{"compound": "laitakarite (Bi4Se3)", "system": "neutral point defect Se_Bi (next to 6 Se), supercell size: 28 atoms, chemical potential limit: Se-rich", "method": "PBE+D3", "remark": "doubtful: it includes the strain energy of another functional's geometry", "defect formation enthalpy ΔH_f [eV]": 0.96}
{"compound": "BiSb3Se3Te3", "space_group": "Cm", "system": "neutral point defect Bi_Sb (site 2 of 3), vs. pure elements, 30 atoms/cell", "method": "PBE+D3(BJ)", "defect formation enthalpy ΔH_f [eV]": -0.36}
{"compound": "SnSi4C5", "space_group": "R3m", "system": "neutral C vacancy (site 2 of 5), 30-atom cell, from the pure elements", "method": "DFT (PBE)", "defect formation enthalpy ΔH_f [eV]": 4.64}
{"compound": "Hf3ZrO8", "space_group": "Pmm2", "system": "neutral point defect V_Hf (site 1 of 2), vs. pure elements, 24 atoms/cell", "method": "optB86b-vdW", "remark": "doubtful: it includes the strain energy of another functional's geometry", "defect formation enthalpy ΔH_f [eV]": 16.70}
{"compound": "TlGeI3", "space_group": "Cmcm", "system": "neutral point defect Ge_I (site 2 of 2), vs. pure elements, 30 atoms/cell", "method": "MACE-MPA-0 (machine-learned potential)", "defect formation enthalpy ΔH_f [eV]": 2.60}
{"compound": "NbW3S7Se", "space_group": "Pm", "system": "neutral point defect V_S (site 7 of 7), vs. pure elements, 24 atoms/cell", "method": "optB88-vdW", "remark": "doubtful: it includes the strain energy of another functional's geometry", "defect formation enthalpy ΔH_f [eV]": 2.88}
{"compound": "GaAl5N6", "space_group": "Cm", "system": "neutral N vacancy (site 4 of 6), 24-atom cell, from the pure elements", "method": "SCAN", "remark": "doubtful: it includes the strain energy of another functional's geometry", "defect formation enthalpy ΔH_f [eV]": 5.10}
{"compound": "Ti2CN", "space_group": "P4/mmm", "system": "neutral point defect V_Ti (next to 2 C and 4 N), vs. pure elements, 32 atoms/cell", "method": "PET-MAD-S 1.6 (machine-learned potential)", "defect formation enthalpy ΔH_f [eV]": 5.55}